Formula, System, Method, Remark, ¹⁴N principal hyperfine coupling constant (smallest in magnitude) [MHz], ¹⁴N HFC principal value Aii (second largest in magnitude) [MHz], ¹⁴N HFC tensor principal value of greatest magnitude [MHz], Core spin-polarisation contribution to the ¹⁴N Fermi contact term [MHz]
beta-Si₃N₄, "O substituting for N neighboring a vacant N site, charge +1, spin 1/2, on the N site with 3 Si at a mean 1.73 Å and the N site with 3 Si at a mean 1.74 Å, about Cs symmetry, nucleus: N with 3 Si at 1.75 to 1.77 Å, 3.89 Å from the atom with the most spin", DFT-HSE06, this charge is never the stable one, 2.42, 2.43, 3.34, -0.08